Crystal  Symmetry  Method  Result
NiRh2F12  P-1  r²SCAN+U+rVV10  mh* (3° from b) 16 mₑ; hole eff. mass (8° from [10−1]) 42 mₑ
Ag3BiO3  I41  r²SCAN  valence-band hole effective mass within the ab plane 18 mₑ; m*h,∥c 2.1 mₑ
Mg(VO)2(PO4)2  C2/m  r²SCAN+U  b-axis hole effective mass 3.3 mₑ; mh* (19° from c*) 36 mₑ
beta-NaHSO4  -  r²SCAN  hole effective mass at 3 degrees from the crystallographic c direction 8.7 mₑ; b-axis hole effective mass 38 mₑ
Li4Ba2SrAs4  Immm  r²SCAN  b-axis hole effective mass 0.24 mₑ; hole effective mass along the a axis 0.36 mₑ; m*h,∥c 3.4 mₑ
FeP4O12  C2/c  r²SCAN+U  m*h,∥c 0.53 mₑ; mh* (⊥ bc plane) 27 mₑ
monoclinic MnV2O6  -  r²SCAN+U  hole effective mass at 33 degrees from the crystallographic c direction 0.83 mₑ; hole effective mass at 33° from the normal to the bc plane 1.3 mₑ; b-axis hole effective mass 9.6 mₑ
Li3Sm3ZrSe8  R-3m  r²SCAN+rVV10  valence-band hole effective mass within the ab plane 2.1 mₑ; m*h,∥c 0.35 mₑ
Na5NpS5  C2/m  r²SCAN  b-axis hole effective mass 2.6 mₑ; m*h,∥c 4.3 mₑ; mh* (⊥ bc plane) 32 mₑ
β-AgI  -  r²SCAN+rVV10  valence-band hole effective mass within the ab plane 0.96 mₑ; m*h,∥c 1.4 mₑ
CsBePuS3  P21/m  r²SCAN+rVV10  b-axis hole effective mass 2.0 mₑ
CuNiFe2Cr8S16  R3m  r²SCAN  valence-band hole effective mass within the ab plane 5.6 mₑ